First-principles data

crystal; space group; method; computed band gap [eV]
GeTi2O6; C2; HSE; 5.32
InAlPAs; Pmm2; rSCAN; 1.49